monoclinic zirconium dioxide (space group P21/c, No. 14), pair made of fluorine at the oxygen position and chlorine at the oxygen position, charge -1, spin 1/2, on the O site with 3 Zr at a mean 2.09 Å and the O site with 3 Zr at a mean 2.09 Å, about C1 symmetry, nucleus: Zr with 6 O at 2.09 to 2.37 Å and 1 Cl at 2.49 Å, with the most spin by DD-PBE0 on HSE06 geometries (remark: not checked against measurements; this charge is never the stable one) => quadrupole coupling eQVzz/h of ⁹¹Zr -19.1 MHz
HZO (space group Pc, No. 7), pair made of scandium at the hafnium position and fluorine at the oxygen position, polar orthorhombic phase, Hf and Zr in alternate (001) planes, charge -1, spin 1/2, on the O site with 2 Hf and 1 Zr at a mean 2.11 Å, about C1 symmetry, nucleus: Zr with 7 O at 2.06 to 2.26 Å, 3.52 Å from the atom with the most spin by PBEsol on HSE06 geometries (remark: not checked against measurements) => quadrupole coupling eQVzz/h of ⁹¹Zr -22.0 MHz